| Formula | Symmetry | Functional | Magnetisation [T] |
|---|---|---|---|
| trigonal KP2TeO8 | P-3, #147 | r²SCAN | 0.067 |